Computed values

With a learned potential, we obtain for Pd2GaSn [P21/m, no. 11] (pair: Ga Sn) a cost of the cheapest exchange of two atoms by a learned potential, in cells that it relaxed and DFT didn't of 0.01 eV and a height of the lowest other order in the smallest cells, or in any if it lies clearly below the crystal, by a learned potential, in cells that it relaxed and DFT didn't of -28 meV per atom.